Calculated properties

According to PBEsol, the band of the Si-C stretch of CH3 bonded to Si (mixed with the wag of SiH2 bonded to C and Si; one mode per cell) at the reacting site after the step SiH3CH3(g) → SiH2CH3* + H* (at two bonded surface atoms (bare Si and bare Si)) on Si(110) slab with H atoms on the remaining surface sites (1.3 nm² per periodic cell) (remark: the product may have lower forms) has a harmonic wavenumber of 689 cm-1.
At the HSE06 on r2SCAN geometries level, a Zn atom (bonded to 4 O at 1.94 to 2.01 Å) in amorphous In-Ga-Zn oxide (In:Ga:Zn = 5:1:3) (defect-free, quenched sample 4) (remark: such values missed their lab check; a learned potential made the glass) shows a quadrupole coupling C_Q of ⁶⁷Zn of 15.6 MHz.